Simulation summary

## barium magnesium aluminum germanide Ba2Mg3AlGe4 in #115, neutral Ba vacancy, 30-atom host supercell
optB88-vdW results
density of states within about 0.4 eV of the Fermi level: 0.242 states/eV per atom

## Rh6LaGe3As in #187, Al substitutional on Ge, substitution level 1/9
HSE06 results
density of states within about 0.4 eV of the Fermi level: 0.264 states/eV per atom

## MoInO4 in C2/c
PBEsol results
density of states within about 0.4 eV of the Fermi level: 0.397 states/eV per atom

## Ru2LaGeP in #107
HSE06 results
density of states within about 0.4 eV of the Fermi level: 0.323 states/eV per atom

## Pb3Sn2Se5S in #12
r2SCAN results
density of states within about 0.4 eV of the Fermi level: 0.250 states/eV per atom

## VNi5In intermetallic in #123
PBEsol results
density of states within about 0.4 eV of the Fermi level: 0.723 states/eV per atom

## Hf2Zr2S7Te in Pm, Ta substituting for Zr (next to 4 S and 2 Te), 1 in 4
LDA results
density of states within about 0.4 eV of the Fermi level: 0.269 states/eV per atom

## lanthanum gold gallium silicide La2Au4Ga3Si in #21, Cd substitutional on Au (site 1 of 3), substitution level 1/12
r2SCAN results
density of states within about 0.4 eV of the Fermi level: 0.447 states/eV per atom

## CoFe intermetallic in #187
BEEF-vdW results
density of states within about 0.4 eV of the Fermi level: 1.297 states/eV per atom
spin polarisation near the Fermi level: -62.74 %
largest spin moment on one atom: 2.509 μB
measured: CoFe (Pm-3m): ordered moment 2.9 μB (for Fe, ordered alloy, neutron diffraction and magnetometer)

## Ba4Mg3Ag intermetallic in #123, Au substitutional on Mg (14-fold site), substitution level 1/12
r2SCAN+SOC results
density of states within about 0.4 eV of the Fermi level: 0.904 states/eV per atom

## ScMnAl intermetallic in #74, neutral antisite Mn on the Al sublattice, 36-atom host supercell
r2SCAN+rVV10 results
density of states within about 0.4 eV of the Fermi level: 0.943 states/eV per atom
spin polarisation near the Fermi level: -41.15 %
net spin moment of the cell: 32.69 μB
largest spin moment on one atom: 3.131 μB

## Ga2NAs in R3m, C substituting for N, 1 in 7
optB88-vdW results
remark: doubtful
density of states within about 0.4 eV of the Fermi level: 0.129 states/eV per atom